Task: estimate the r2SCAN+rVV10 result for SrNb$_{2}$Se$_{4}$ (No. 31).
Answer: ΔH$_{f}$ -1.4 eV per atom